Within rev-vdW-DF2//r²SCAN+rVV10, the etch step (*Si)2(*SiH)Si(NH2) + H2O(g) → (*Si)2Si(NH2)(OH) + *SiH2 (H2O breaking the Si-Si dimer bond) on Si(100)-(2×1), with one H on each dimer atom (1.18 nm² cell) (remark: not checked against measurements) is found to have an adsorption energy before reaction (negative if bound) of -0.33 eV and a reaction energy (from the separated reactants to the product) of -0.90 eV.